Simulation summary

Al₆Re [Cmcm], Al excess of 0.2 at.% | RPBE + dilute-defect thermodynamics (remark: the same calculation in r2SCAN missed its lab check on diffusion in compounds; a lower path may exist; may not be converged with the cell's size) | c-axis effective activation energy for diffusion mediated by Re vacancies at 300 °C, E_f + E_m 4.15 eV